Formula & Space group & Method & Absorption of a small sphere in water (400 to 700 nm) [μm²/μm³] & Absorption of a small sphere in water (700 to 1350 nm) [μm²/μm³] \\
\hline
orthorhombic Sn$_4$In$_2$NiY$_2$ & No. 65 & r2SCAN & 14 & 5.3 \\
tetragonal Co$_4$FeMn$_3$ & No. 123 & r2SCAN & 10 & 6.2 \\
orthorhombic Al$_4$RhSr & No. 51 & r2SCAN & 12 & 5.3 \\
hexagonal Ni$_6$NbTi & No. 187 & r2SCAN & 7.2 & 2.2 \\
monoclinic Al$_2$Au$_4$Cu$_3$ & No. 12 & r2SCAN & 22 & 2.2 \\
PdPt3Ge2 & Pmc21 & r2SCAN & 15 & 4.5 \\
monoclinic Rh$_2$GeSi & No. 11 & r2SCAN & 9.0 & 4.6 \\
cubic GaCuNi$_2$ & No. 225 & r2SCAN & 25 & 6.2 \\